Computed values

| compound | symmetry | theory | B0 [GPa] |
|---|---|---|---|
| Cu2ZnI2Cl2 | Cmm2 | PET-OMat-S+D3(BJ) (machine-learned potential) | 33 |